First-principles data

1. BaYPt4 (space group R-3m): DFT-r2SCAN magnetic moment per atom 0.00 Bohr magnetons per atom
2. TiNi14Si (space group Amm2): DFT-r2SCAN shear modulus μ 82 GPa, Young's modulus of elasticity 218 GPa
3. Hf2Zr5TlC6Bi (space group P3m1): DFT-r2SCAN mass density 9.01 g/cm^3, energy relative to the most stable decomposition products 47 meV/atom, cohesive energy Ec 6.95 eV atom⁻¹, density of states at the Fermi energy 0.27 per eV per atom
4. (101̄) Ta₄BeSi₃As₄ surface (space group No. 6): DFT-r2SCAN F adsorption energy (r2SCAN) -2.41 eV
5. LuNi₄In (space group No. 216): DFT-r2SCAN shear modulus μ 65 GPa, Young's modulus of elasticity 172 GPa
6. ZnGa₂SnAs₄ (space group No. 82), H in an interstitial position: r2SCAN+rVV10 (remark: may include the filling of a band) H binding energy (one added atom) -1.53 eV
7. CsBa4Sr2TiRu4O18 (space group P-3m1): DFT-HSE06 calculated energy gap 0.00 eV
8. MnHfO₃ (space group No. 148): DFT-r2SCAN E_form -2.99 eV atom⁻¹
9. KMo35Sb14P28 (space group P-6): r2SCAN+rVV10 shear modulus μ 24 GPa, Young's modulus of elasticity 63 GPa
10. CdSnBr₄ (space group No. 12): r2SCAN+rVV10 shear modulus μ 8 GPa, Young's modulus of elasticity 22 GPa
11. (112̄0) Nb₁₀Ge₇ surface (space group No. 162): DFT-r2SCAN surface energy 1.95 J/m^2
12. Ag₂SnCl₆ (space group No. 148): the RPA on parting layers (on PBEsol's orbitals, with r2SCAN+rVV10's spacing and relaxation) RPA interlayer binding energy 11.3 meV/Å²